First-principles data

formula, space group, case, functional, remark, result
wolframite InTaO4, P2/c, -, DFT-r2SCAN, -, band edge's slope at 300 K (conduction edge at a fixed lattice) -0.22 meV/K; band edge's zero point shift (conduction edge at a fixed lattice) -202 meV; band edge's shift at 300 K (conduction edge at a fixed lattice) -237 meV
Be2Y2SiO7, P-421m, -, DFT-r2SCAN, -, rms displacement along one axis at 0 K (Y) 0.035 Å; rms displacement along one axis at 0 K (Be) 0.057 Å; rms displacement along one axis at 0 K (Si) 0.039 Å; rms displacement along one axis at 0 K (O) 0.053 Å
Rb3Ta(O2)4, I-42m, -, DFT-HSE06, -, electronic permittivity 2.53; refractive index 1.59; birefringence 0.018; reflectance below the gap 0.052; electronic polarisability 16.2 Å³ per formula unit
PdFe2MgO6, R3, -, r2SCAN+U, -, highest phonon frequency 671 cm-1; highest longitudinal phonon frequency at gamma 640 cm-1; mean phonon frequency 380 cm-1; Debye temperature of the mean phonon frequency 729 K; widest phonon gap 32 cm-1; zero point energy 70.6 meV/atom
Hf2Nb2Zn, I4/mmm, -, PBEsol+SOC, -, phonon energy below which half of the resistivity at 77 K lies 12 meV
ZnSiAsP, I212121, -, DFT-r2SCAN, -, elastic constant (C11) 135 GPa; elastic constant (C12) 57.1 GPa; elastic constant (C13) 61.9 GPa; elastic constant (C22) 135 GPa; elastic constant (C23) 61.9 GPa; elastic constant (C33) 133 GPa
CaAsP2, P-1, at 600 K, DFT-r2SCAN, -, lattice thermal conductivity (a) 2.4 W/(m K); lattice thermal conductivity (b) 1.5 W/(m K); lattice thermal conductivity (c) 2.2 W/(m K)
Ag2SrO4, I41/a, -, DFT-r2SCAN, -, volume 13.8 Å³ per atom
Zn2CdO3, Cc, at 300 K, DFT-r2SCAN, -, lattice thermal conductivity within one 100 nm grain (a) 6.4 W/(m K); lattice thermal conductivity within one 100 nm grain (b) 5.4 W/(m K); lattice thermal conductivity within one 100 nm grain (c) 6.4 W/(m K)
NiSc, Pm-3m, -, DFT-r2SCAN, -, resistivity at 300 K 8.3 μΩ cm
lonsdaleite silicon, -, -, r2SCAN+SOC, "The undoped crystal's own electrons and holes change the coefficient by 10 μV/K or more up to 10¹⁸ per cm³ at 600 K and up to 10¹⁹ at 900 K, and the second set's often at heavier doping and lower temperature too. Those values, of which some even have their sign reversed, hang on the gap, and on giving electrons and holes the same relaxation time. r2SCAN usually makes a gap too narrow. HSE06 gives these bands a gap of 0.95 eV", undoped carriers of each sign (300 K) 1.6e+14 per cm³; undoped carriers of each sign (600 K) 1.6e+17 per cm³; undoped carriers of each sign (900 K) 2.2e+18 per cm³
Hf3O3N2, Cm, -, DFT-r2SCAN, signs depend on the cell's orientation, piezoelectric stress coefficient (e31) 0.01 C/m²; piezoelectric stress coefficient (e32) -0.09 C/m²; piezoelectric stress coefficient (e33) -0.30 C/m²; piezoelectric stress coefficient (e35) -0.07 C/m²
BiSe2, C2/m, -, r2SCAN+SOC, "The undoped crystal's own electrons and holes change the coefficient by 10 μV/K or more up to 10¹⁹ per cm³ at 600 K and up to 10²⁰ at 900 K, and the second set's often at heavier doping and lower temperature too. Those values, of which some even have their sign reversed, hang on the gap, and on giving electrons and holes the same relaxation time. r2SCAN usually makes a gap too narrow. HSE06 gives these bands a gap of 0.45 eV", "undoped conductivity over relaxation time (third, 300 K) 0.0018 ×10¹⁸ per Ω m s; undoped conductivity over relaxation time (third, 600 K) 0.13 ×10¹⁸ per Ω m s; undoped conductivity over relaxation time (third, 900 K) 0.75 ×10¹⁸ per Ω m s"
MoZnCa2N4, Pmn21, -, DFT-r2SCAN, signs depend on the cell's orientation, electrons' part of the Pockels coefficient (r33) 0.91 pm/V; electrons' part of the Pockels coefficient (r23) -0.63 pm/V; electrons' part of the Pockels coefficient (r42) -0.57 pm/V; electrons' part of the Pockels coefficient (r13) -0.29 pm/V; electrons' part of the Pockels coefficient (r51) -0.32 pm/V
VCuF6, P-1, -, r2SCAN and HSE06, -, highest polar longitudinal frequency 786 cm-1
lutetium nickelate perovskite, P21/c, -, r2SCAN+U, without LO-TO splitting, top optical phonon 604 cm⁻¹
alpha-TeO2, P41212, electrons, HSE06+SOC, -, Seebeck coefficient at 300 K (doping 1e+18 per cm³) -650 μV/K; Seebeck coefficient at 300 K (doping 1e+19 per cm³) -452 μV/K; Seebeck coefficient at 300 K (doping 1e+20 per cm³) -257 μV/K; Seebeck coefficient at 300 K (doping 1e+21 per cm³) -92 μV/K
rubidium magnesium phosphate, Pnma, -, DFT-r2SCAN, has imaginary modes, most imaginary phonon frequency -41 cm-1; highest phonon frequency 1196 cm-1; highest longitudinal phonon frequency at gamma 1196 cm-1
monoclinic gallium sesquisulfide, -, electrons, r2SCAN+SOC, -, Seebeck coefficient at 300 K (doping 1e+18 per cm³) -331 μV/K; Seebeck coefficient at 300 K (doping 1e+19 per cm³) -151 μV/K; Seebeck coefficient at 300 K (doping 1e+20 per cm³) -59 μV/K; Seebeck coefficient at 300 K (doping 1e+21 per cm³) -39 μV/K
HfBa4S6, R-3c, -, r2SCAN+rVV10, -, mean phonon frequency (Ba) 90 cm-1; mean phonon frequency (Hf) 114 cm-1; mean phonon frequency (S) 211 cm-1
CdMgSi2As4, I-4, holes, r2SCAN+SOC, -, Seebeck coefficient at 900 K (doping 1e+18 per cm³) 706 μV/K; Seebeck coefficient at 900 K (doping 1e+19 per cm³) 509 μV/K; Seebeck coefficient at 900 K (doping 1e+20 per cm³) 320 μV/K; Seebeck coefficient at 900 K (doping 1e+21 per cm³) 154 μV/K
layered lithium trititanate, -, electrons, r2SCAN+SOC, -, Seebeck coefficient at 900 K (doping 1e+18 per cm³) -786 μV/K; Seebeck coefficient at 900 K (doping 1e+19 per cm³) -587 μV/K; Seebeck coefficient at 900 K (doping 1e+20 per cm³) -389 μV/K; Seebeck coefficient at 900 K (doping 1e+21 per cm³) -196 μV/K
TiZrS4, C2/m, -, r2SCAN+rVV10, -, rms displacement along one axis at 0 K (Zr) 0.043 Å; rms displacement along one axis at 0 K (Ti) 0.055 Å; rms displacement along one axis at 0 K (S) 0.050 Å
Dy2SrS4, Pnma, -, DFT-r2SCAN, -, nearest neighbours (Dy–S) 2.68 Å; nearest neighbours (Sr–S) 3.09 Å